Simulation summary

Within transition-state theory on optB88-vdW//r2SCAN+rVV10, the reaction O-[C5H15N2Si]* + MoO2Cl2 → O-MoOCl2(O[C5H15N2Si])* at a full inhibitor layer of tris(dimethylamino)(methyl)silane (bound by SiMe(NMe2)3 + H* → SiC5H15N2* + C2H7N; 1.4 per nm²), less one molecule per cell, on amorphous SiO2 surface bearing 4.1 OH groups per nm² (at a gas pressure of 10 Pa, in a 1.45 nm² simulation cell) (remark: not checked against measurements; one patch of a glass that a learned potential made; the slab has a lower form; with estimated vibrations) is found to have a lg(k/s⁻¹) for the reaction starting from the adsorbed state, 400 °C of -3.4.